Calculated properties

r²SCAN+rVV10 gives BiLiO$_6$Te [P4$_2$nm, no. 102] a calculated band gap of 0.7 eV.

r²SCAN+rVV10 predicts that La$_3$STe$_3$ [R3c, no. 161] has a calculated band gap of 0.0 eV.

PBE0 gives Ba31NaO31Br [I4mm] a calculated band gap of 4.1 eV.

HSE06 hybrid DFT predicts that H$_3$KSSi [P2$_1$/c, no. 14] has a calculated band gap of 4.8 eV.

r²SCAN+rVV10 predicts that Be3Hg2Si5As10 [I-4] has a calculated band gap of 1.3 eV.

r²SCAN+rVV10 predicts that Al$_2$Cs$_3$F$_6$H$_3$ [P6$_3$/mmc, no. 194] has a calculated band gap of 5.4 eV.

r2SCAN meta-GGA predicts that Br$_3$SbSr$_3$ [P2$_1$/m, no. 11] has a calculated band gap of 1.6 eV.

r2SCAN meta-GGA gives CrO$_6$Sr$_4$ [R$\bar{3}$c, no. 167] a calculated band gap of 0.5 eV.